{"formula": "Ru", "sg": "P6_3/mmc", "case": "(0001) cleavage through a layer of substitutional Sn on Ru sites, Sn coverage 3.95 atoms nm⁻² or 1 per 4 primitive 1×1 cells, no net cell charge, cleavage through a 2.13 Å interlayer gap", "xc": "RPBE on rescaled r²SCAN geometries", "remark": "the same calculation in r2SCAN missed its lab check", "change in relaxed ideal work of fracture per Sn atom (energy at the new surface minus that in the bulk, negative if embrittling) [eV]": -2.15, "relative change in relaxed work of separation with respect to the pure crystal [%]": -27.3}
{"formula": "Cu", "sg": "Fm-3m", "case": "cleavage through a sheet of Sn on Cu sites in the (111) plane, 6.03 Sn per nm² or 1 per 3 primitive cells of the plane, neutral cell, cut between atomic planes 2.06 Å apart", "xc": "r2SCAN meta-GGA", "remark": "this method missed its lab check", "change in relaxed ideal work of fracture per Sn atom (energy at the new surface minus that in the bulk, negative if embrittling) [eV]": -1.51, "relative change in relaxed work of separation with respect to the pure crystal [%]": -46.4}
{"formula": "Ir", "sg": "Fm-3m", "case": "(111) cleavage through a layer of substitutional Sn on Ir sites, Sn coverage 3.91 atoms nm⁻² or 1 per 4 primitive 1×1 cells, no net cell charge, cleavage through a 2.22 Å interlayer gap", "xc": "RPBE on rescaled r²SCAN geometries", "remark": "the same calculation in r2SCAN missed its lab check", "change in relaxed ideal work of fracture per Sn atom (energy at the new surface minus that in the bulk, negative if embrittling) [eV]": -1.69, "relative change in relaxed work of separation with respect to the pure crystal [%]": -24.9}